Compound  Symmetry  System  Functional  Result  experiment
Y₄Zr₃O₁₂  P1̄, No. 2  -  r²SCAN  bulk modulus 169 GPa  -
Tl3SiTe3  P-1  -  r²SCAN+rVV10  volume 33.3 Å³/atom  -
Bi₄SnTe₇  P3̄m1, No. 164  -  r²SCAN+rVV10  density 7.42 g/cm³; energy above competing phases 1 meV/atom; cohesive energy 2.87 eV/atom  -
Na₂CuF₄  P2₁/c, No. 14  -  r²SCAN+U  formation energy -2.54 eV/atom  -
SmCrTeO₆  P3̄1c, No. 163  transition: Néel  HSE06 fit to orders  Curie-Weiss temperature by the fit to orders in HSE06 -23 K  -
rocksalt SnTe  Fm3̄m, No. 225  -  r²SCAN+rVV10  formation energy -0.29 eV/atom  formation enthalpy -61.2 kJ/mol (NaCl structure (B1), 298 K)
InGeSe₃  R3̄, No. 148  -  G0W0@r²SCAN  calculated excess of the least direct gap over the band gap by G0W0, before the exciton 0.37 eV  -
Ti2Ni  Fd-3m  -  r²SCAN  shear modulus 51 GPa; Young's modulus 137 GPa  -
Mn₂RuAl  F4̄3m, No. 216  -  r²SCAN  shear modulus 79 GPa; Young's modulus 200 GPa  -
Ga4SnSb2Se  I-4  -  r²SCAN+rVV10  volume 27.5 Å³/atom  -
Ag2ZnGeTe4  I-4  -  HSE06  calculated band gap 0.92 eV  -
Li₆Sn₂O₇  P1̄, No. 2  -  derived from DFT (r²SCAN)  band gap of the r2SCAN run from which G0W0 starts 3.57 eV  -
NaAgCdS2  P2/m  -  r²SCAN+rVV10  volume 21.1 Å³/atom  -
KGe₂N₃  Cmc2₁, No. 36  -  HSE06  calculated band gap 3.29 eV  -
D019 WCo3  P63/mmc  (20-21) surface  r²SCAN  surface energy 2.99 J/m2  -
LiSnSe₂  Cm, No. 8  -  r²SCAN+rVV10  formation energy -0.80 eV/atom  -